Q: What does r²SCAN give for Mg on Al's site next to a vacancy of Al in wurtzite AlN [P63mc] (net spin 3 μB at charge -1 and 2 μB at charge -2) (remark: the spin is unsure; the pair isn't bound at some charges; such values missed their lab check)?
A: The ΔE_rel at q = -1, initial geometry q = -2 is 0.52 eV, the mean number of phonons emitted (Huang–Rhys factor) on relaxing in charge state -1 from the charge -2 geometry is 7.5, the effective phonon energy ħΩ in charge state -1, along the -1/-2 configuration coordinate is 55 meV, the ΔE_rel at q = -2, initial geometry q = -1 is 0.52 eV, the mean number of phonons emitted (Huang–Rhys factor) on relaxing in charge state -2 from the charge -1 geometry is 7.1 and the effective phonon energy ħΩ in charge state -2, along the -1/-2 configuration coordinate is 60 meV.

Q: What does DD-r2SCAN give for Ti on Si's site next to a vacancy of N in β-Si3N4 [P63/m] (on the N site with 3 Si neighbours at a mean 1.73 Å, net spin 0 μB at charge -1 and 1 μB at charge -2, in a metastable form at charge -2) (remark: such values missed their lab check)?
A: The ΔE_rel at q = -1, initial geometry q = -2 is 0.66 eV, the mean number of phonons emitted (Huang–Rhys factor) on relaxing in charge state -1 from the charge -2 geometry is 9.0, the effective phonon energy ħΩ in charge state -1, along the -1/-2 configuration coordinate is 62 meV, the ΔE_rel at q = -2, initial geometry q = -1 is 0.67 eV, the mean number of phonons emitted (Huang–Rhys factor) on relaxing in charge state -2 from the charge -1 geometry is 9.3 and the effective phonon energy ħΩ in charge state -2, along the -1/-2 configuration coordinate is 61 meV.

Task: estimate the HSE result for As on Si's site next to Te on Si's site in diamond cubic Si [Fd-3m] (net spin 1 μB at charge +2 and 0 μB at charge +1) (remark: it has rearranged away from the named sites; the pair isn't bound at some charges; such values missed their lab check).
Answer: ΔE_rel at q = +2, initial geometry q = +1 0.42 eV and ΔE_rel at q = +1, initial geometry q = +2 0.31 eV

Task: estimate the HISS result for Mg on Si's site next to P on Si's site in alpha-quartz SiO2 [P3221] (net spin 0 μB at charge +1 and 1 μB at charge 0, in a metastable form at charge 0) (remark: it has rearranged away from the named sites; a lower electronic state was found; such values missed their lab check).
Answer: ΔE_rel at q = +1, initial geometry q = 0 3.42 eV and ΔE_rel at q = 0, initial geometry q = +1 6.07 eV

Q: What does HSE give for F_i-Fe_Ga in wurtzite gallium mononitride [P63mc] (overall spin moment 3 μB when the defect charge is +1, 4 μB when it is 0, metastable arrangement when it is 0) (remark: the same atoms are lower as another defect; may be a broken-symmetry spin state; the pair isn't bound at some charges; from an extrapolated curve; such values missed their lab check)?
A: The ΔE_rel at q = +1, initial geometry q = 0 is 0.66 eV and the mean number of phonons emitted (Huang–Rhys factor) on relaxing in charge state +1 from the charge 0 geometry is 19.

Task: estimate the DD-r2SCAN result for Sn_Al in corundum (aluminum(III) oxide) (spin-polarized, total moment 0 μB at charge state +1 and 1 μB at charge state 0) (remark: one charge is never the lowest (negative U); such values missed their lab check).
Answer: ΔE_rel at q = +1, initial geometry q = 0 1.94 eV, mean number of phonons emitted (Huang–Rhys factor) on relaxing in charge state +1 from the charge 0 geometry 37, effective phonon energy ħΩ in charge state +1, along the +1/0 configuration coordinate 46 meV, ΔE_rel at q = 0, initial geometry q = +1 1.99 eV, mean number of phonons emitted (Huang–Rhys factor) on relaxing in charge state 0 from the charge +1 geometry 38 and effective phonon energy ħΩ in charge state 0, along the +1/0 configuration coordinate 46 meV

Q: What does HISS give for Va_Si-B_Si in zincblende Si0.5Ge0.5 (atomically ordered alloy, net magnetization 0 μB/cell (q = +1), 1 μB/cell (q = 0)) (remark: the same atoms are lower as another defect; such values missed their lab check)?
A: The ΔE_rel at q = +1, initial geometry q = 0 is 0.16 eV, the mean number of phonons emitted (Huang–Rhys factor) on relaxing in charge state +1 from the charge 0 geometry is 15, the effective phonon energy ħΩ in charge state +1, along the +1/0 configuration coordinate is 10 meV, the ΔE_rel at q = 0, initial geometry q = +1 is 0.08 eV, the mean number of phonons emitted (Huang–Rhys factor) on relaxing in charge state 0 from the charge +1 geometry is 8.9 and the effective phonon energy ħΩ in charge state 0, along the +1/0 configuration coordinate is 9 meV.

Q: What does HSE give for Va_Zn-In_Zn in zincite (zinc monoxide) (spin-polarized, total moment 2 μB at charge state +1 and 1 μB at charge state 0) (remark: such values missed their lab check)?
A: The ΔE_rel at q = +1, initial geometry q = 0 is 0.63 eV, the mean number of phonons emitted (Huang–Rhys factor) on relaxing in charge state +1 from the charge 0 geometry is 20, the effective phonon energy ħΩ in charge state +1, along the +1/0 configuration coordinate is 25 meV, the ΔE_rel at q = 0, initial geometry q = +1 is 0.76 eV, the mean number of phonons emitted (Huang–Rhys factor) on relaxing in charge state 0 from the charge +1 geometry is 21 and the effective phonon energy ħΩ in charge state 0, along the +1/0 configuration coordinate is 30 meV.

Q: What does HSE give for Cu_Ga in zincblende gallium monoarsenide [F-43m] (spin-polarized, total moment 1 μB at charge state -1 and 0 μB at charge state -2) (remark: such values missed their lab check)?
A: The ΔE_rel at q = -1, initial geometry q = -2 is 0.09 eV, the mean number of phonons emitted (Huang–Rhys factor) on relaxing in charge state -1 from the charge -2 geometry is 6.3, the effective phonon energy ħΩ in charge state -1, along the -1/-2 configuration coordinate is 13 meV, the ΔE_rel at q = -2, initial geometry q = -1 is 0.10 eV, the mean number of phonons emitted (Huang–Rhys factor) on relaxing in charge state -2 from the charge -1 geometry is 6.7 and the effective phonon energy ħΩ in charge state -2, along the -1/-2 configuration coordinate is 14 meV.

Task: estimate the DD-r2SCAN result for Tc_Ti in rutile titanium(IV) oxide [P42/mnm] (spin-polarized, total moment 0 μB at charge state +3 and 1 μB at charge state +2) (remark: depends on the cell's size; such values missed their lab check).
Answer: ΔE_rel at q = +3, initial geometry q = +2 0.87 eV, mean number of phonons emitted (Huang–Rhys factor) on relaxing in charge state +3 from the charge +2 geometry 14, effective phonon energy ħΩ in charge state +3, along the +3/+2 configuration coordinate 53 meV, ΔE_rel at q = +2, initial geometry q = +3 0.90 eV, mean number of phonons emitted (Huang–Rhys factor) on relaxing in charge state +2 from the charge +3 geometry 15 and effective phonon energy ħΩ in charge state +2, along the +3/+2 configuration coordinate 52 meV

Q: What does DD-r2SCAN give for a vanadium-on-Hf substitution in zircon-type hafnium(IV) silicate (spin-polarized, total moment 1 μB at charge state 0 and 2 μB at charge state -1) (remark: such values missed their lab check)?
A: The ΔE_rel at q = 0, initial geometry q = -1 is 1.15 eV, the mean number of phonons emitted (Huang–Rhys factor) on relaxing in charge state 0 from the charge -1 geometry is 24, the effective phonon energy ħΩ in charge state 0, along the 0/-1 configuration coordinate is 40 meV, the ΔE_rel at q = -1, initial geometry q = 0 is 1.37 eV, the mean number of phonons emitted (Huang–Rhys factor) on relaxing in charge state -1 from the charge 0 geometry is 33 and the effective phonon energy ħΩ in charge state -1, along the 0/-1 configuration coordinate is 36 meV.

Task: estimate the r²SCAN result for B on C's site next to a vacancy of C in C [Fd-3m] (net spin 0 μB at charge +1 and 1 μB at charge 0) (remark: such values missed their lab check).
Answer: ΔE_rel at q = +1, initial geometry q = 0 0.10 eV, mean number of phonons emitted (Huang–Rhys factor) on relaxing in charge state +1 from the charge 0 geometry 1.2, effective phonon energy ħΩ in charge state +1, along the +1/0 configuration coordinate 86 meV, ΔE_rel at q = 0, initial geometry q = +1 0.10 eV, mean number of phonons emitted (Huang–Rhys factor) on relaxing in charge state 0 from the charge +1 geometry 1.2 and effective phonon energy ħΩ in charge state 0, along the +1/0 configuration coordinate 87 meV

Q: What does HSE give for H_i-Y_Hf in baddeleyite-type hafnium(IV) oxide (overall spin moment 1 μB when the defect charge is -1, 0 μB when it is -2, metastable arrangement when it is -2) (remark: one charge is never the lowest (negative U); the pair isn't bound at some charges; one charge would lose its carrier to a band; such values missed their lab check)?
A: The ΔE_rel at q = -1, initial geometry q = -2 is 0.79 eV, the mean number of phonons emitted (Huang–Rhys factor) on relaxing in charge state -1 from the charge -2 geometry is 22, the effective phonon energy ħΩ in charge state -1, along the -1/-2 configuration coordinate is 28 meV, the ΔE_rel at q = -2, initial geometry q = -1 is 0.57 eV, the mean number of phonons emitted (Huang–Rhys factor) on relaxing in charge state -2 from the charge -1 geometry is 14 and the effective phonon energy ħΩ in charge state -2, along the -1/-2 configuration coordinate is 27 meV.

Q: What does HSE give for W on In's site next to interstitial O in InGaZnO4 [P2/m] (with its cations ordered, on the In site with 6 O neighbours at a mean 2.19 Å, net spin 1 μB at charge +2 and 0 μB at charge +1, in a metastable form at charge +1) (remark: one charge is never the lowest (negative U); such values missed their lab check)?
A: The ΔE_rel at q = +2, initial geometry q = +1 is 1.33 eV, the mean number of phonons emitted (Huang–Rhys factor) on relaxing in charge state +2 from the charge +1 geometry is 55, the effective phonon energy ħΩ in charge state +2, along the +2/+1 configuration coordinate is 21 meV, the ΔE_rel at q = +1, initial geometry q = +2 is 1.40 eV, the mean number of phonons emitted (Huang–Rhys factor) on relaxing in charge state +1 from the charge +2 geometry is 52 and the effective phonon energy ħΩ in charge state +1, along the +2/+1 configuration coordinate is 24 meV.

Task: estimate the HSE result for Pt_Zr in baddeleyite (zirconium(IV) oxide) (overall spin moment 1 μB when the defect charge is -3, 0 μB when it is -4, metastable arrangement when it is -3) (remark: it has rearranged away from the named sites; one charge is never the lowest (negative U); such values missed their lab check).
Answer: ΔE_rel at q = -3, initial geometry q = -4 1.22 eV, mean number of phonons emitted (Huang–Rhys factor) on relaxing in charge state -3 from the charge -4 geometry 45, effective phonon energy ħΩ in charge state -3, along the -3/-4 configuration coordinate 22 meV, ΔE_rel at q = -4, initial geometry q = -3 1.45 eV, mean number of phonons emitted (Huang–Rhys factor) on relaxing in charge state -4 from the charge -3 geometry 63 and effective phonon energy ħΩ in charge state -4, along the -3/-4 configuration coordinate 20 meV

Q: What does DD-r2SCAN give for vanadium (V, which isn't a vacancy) on Si's site next to a vacancy of Si in 4H-SiC [P63mc] (on the hexagonal site of Si and the quasi-cubic site of Si, net spin 1 μB at charge -2 and 0 μB at charge -3) (remark: the spin is unsure; may be a broken-symmetry spin state; such values missed their lab check)?
A: The ΔE_rel at q = -2, initial geometry q = -3 is 0.37 eV, the mean number of phonons emitted (Huang–Rhys factor) on relaxing in charge state -2 from the charge -3 geometry is 6.4, the effective phonon energy ħΩ in charge state -2, along the -2/-3 configuration coordinate is 49 meV, the ΔE_rel at q = -3, initial geometry q = -2 is 0.38 eV, the mean number of phonons emitted (Huang–Rhys factor) on relaxing in charge state -3 from the charge -2 geometry is 6.9 and the effective phonon energy ħΩ in charge state -3, along the -2/-3 configuration coordinate is 48 meV.

Task: estimate the r²SCAN result for Sb_Y in bixbyite yttrium sesquioxide (Y site with 6 O ligands, mean bond length 2.28 Å, net spin moment 0 μB when the charge is -2 and 1 μB when it is -3) (remark: it has rearranged away from the named sites; one charge is never the lowest (negative U); one charge would lose its carrier to a band; from an extrapolated curve; such values missed their lab check).
Answer: ΔE_rel at q = -3, initial geometry q = -2 1.78 eV

Task: estimate the HSE result for Fe_B in zincblende boron monophosphide [F-43m] (remark: unreliable, as a larger cell changes the relaxation energy greatly; this method missed its lab check on levels).
Answer: Franck–Condon shift for electron capture at charge +1 0.26 eV

Task: estimate the HSE result for C on La's site in hexagonal La2O3 [P-3m1] (net spin 0 μB at charge -1 and 1 μB at charge -2, in a metastable form at charge -1) (remark: it has rearranged away from the named sites; one charge is never the lowest (negative U); the same atoms are lower as another defect; such values missed their lab check).
Answer: ΔE_rel at q = -1, initial geometry q = -2 1.36 eV, mean number of phonons emitted (Huang–Rhys factor) on relaxing in charge state -1 from the charge -2 geometry 43, effective phonon energy ħΩ in charge state -1, along the -1/-2 configuration coordinate 28 meV and effective phonon energy ħΩ in charge state -2, along the -1/-2 configuration coordinate 29 meV

Task: estimate the r²SCAN result for Va_O-Va_In in cubic diindium trioxide (In site with 6 O ligands, mean bond length 2.19 Å, net spin moment 1 μB when the charge is 0 and 0 μB when it is -1) (remark: one charge is never the lowest (negative U); such values missed their lab check).
Answer: ΔE_rel at q = 0, initial geometry q = -1 0.52 eV, mean number of phonons emitted (Huang–Rhys factor) on relaxing in charge state 0 from the charge -1 geometry 16, effective phonon energy ħΩ in charge state 0, along the 0/-1 configuration coordinate 23 meV, ΔE_rel at q = -1, initial geometry q = 0 0.88 eV, mean number of phonons emitted (Huang–Rhys factor) on relaxing in charge state -1 from the charge 0 geometry 25 and effective phonon energy ħΩ in charge state -1, along the 0/-1 configuration coordinate 30 meV

Q: What does DD-RSH-CAM give for Pt_Hf in 1T-hafnium(IV) sulfide [P-3m1] (remark: unreliable, as a larger cell changes the relaxation energy greatly)?
A: The dFC (hole capture, initial charge state -1) is 0.92 eV and the ⟨ħω⟩ (h⁺ capture, initial q = -1) is 25 meV.

Task: estimate the HISS result for Va_Zr-Va_O in ordered Hf0.5Zr0.5O2 [Pc] (1Hf+2Zr-coordinated O site (mean 2.11 Å), net spin polarization 0 μB in the 0 charge state and 1 μB in the -1 charge state) (remark: one charge is never the lowest (negative U); such values missed their lab check).
Answer: ΔE_rel at q = -1, initial geometry q = 0 4.20 eV

Task: estimate the HSE result for a vacancy of Ga next to interstitial H in β-Ga2O3 [C2/m] (on the Ga site with 4 O neighbours at a mean 1.84 Å, net spin 1 μB at charge +1 and 2 μB at charge 0, in a metastable form at charge +1) (remark: may be a broken-symmetry spin state; one charge is never the lowest (negative U); the spin is unsure; such values missed their lab check).
Answer: ΔE_rel at q = +1, initial geometry q = 0 1.17 eV, mean number of phonons emitted (Huang–Rhys factor) on relaxing in charge state +1 from the charge 0 geometry 28, effective phonon energy ħΩ in charge state +1, along the +1/0 configuration coordinate 36 meV, ΔE_rel at q = 0, initial geometry q = +1 1.26 eV, mean number of phonons emitted (Huang–Rhys factor) on relaxing in charge state 0 from the charge +1 geometry 28 and effective phonon energy ħΩ in charge state 0, along the +1/0 configuration coordinate 40 meV

Task: estimate the HSE result for Cl_Sb in ordered AlSb0.125As0.875 [F-43m] (alloy with ordered site occupancies) (remark: a charge may not be stable; unreliable, as a larger cell changes the relaxation energy greatly).
Answer: dFC (hole capture, initial charge state +1) 0.37 eV and ⟨ħω⟩ (h⁺ capture, initial q = +1) 28 meV